Computed values

Formula, Symmetry, Method, Result
GaPdSc2, "P4/mmm, #123", r2SCAN meta-GGA, E_form -0.79 eV/atom
TiMgBi2O6, "P1, #1", r2SCAN meta-GGA, ∂E_g/∂p -56.5 meV/GPa; calculated volume deformation potential of the band gap a_V 2.77 eV; calculated rate of change of the minimum vertical gap with the natural logarithm of volume 1.46 eV; hydrostatic bulk modulus 49.0 GPa